Compound & Space group & Method & Result \\
\hline
Zn7Ge(SH)12Cl4 & C2 & DD-r2SCANH with spin-orbit coupling & calculated band gap 5.48 eV \\
LiAlC & P63mc & TASK & calculated smallest vertical gap minus fundamental gap at the TASK level 1.51 eV \\
In7Ga8Al16IrO48 & No. 1 & DFT-HSE06 & calculated band gap 2.73 eV \\
Ba4Sb3 & I-43d & r2SCAN+rVV10 & volume 40.7 A^3/atom \\